Simulation summary

O3* → O2* + O* on Ir(111) precovered with 7.8 CO/nm², 1.03 nm² cell
functional: harmonic transition-state theory on r2SCAN+rVV10//rev-vdW-DF2
remark: the same calculation in rev-vdW-DF2 missed its lab check on clean surfaces' barriers; the layer rearranges into a higher form than its reference, and a lower one may exist; no saddle, as the path falls straight to the products
log10 of the backward rate constant in s⁻¹ (300 °C, per site at unit coverages): -5.1
log10 of the reaction probability per collision from the gas (300 °C, if the layer doesn't block it): 0.0

α-cristobalite SiO2(101) surface with 4.9 NH2 groups per nm², etch step (*O)3Si(NH2) + HF(g) + H2O(g) → (*O)2SiF(NH2) + *OH + H2O(g) (HF breaking the Si-O back bond, with H2O as the proton's relay), 1.63 nm² cell
functional: r2SCAN+rVV10
remark: not checked against measurements; the surface is metastable, as it has a lower form
co-adsorption energy of both molecules before reaction (negative if bound): -1.37 eV
reaction energy (from the separated reactants to the separated products): 0.40 eV
reaction energy (from the separated reactants to the separated products, at the best site found): -0.58 eV
reaction energy (from the separated reactants to the adsorbed products, before desorption): -0.28 eV